| crystal | system | method | remark | defect level (0/-2) above the valence band edge of monolayer MoS2 [eV] |
|---|---|---|---|---|
| interstitial O near the interface of amorphous HfO2 on monolayer MoS2 | 0.4 Å into the monolayer MoS2 from interface 1, bonded to 3 Hf at charge +1, bonded to 3 Hf at charge -2 | r2SCAN+rVV10 | one site in one model; includes a wider rearrangement of the stack; the defect moves or rebonds away from this site; not converged with the cell's size; its depth differs with its charge; the same calculation in HSE06 missed its lab check | 1.35 |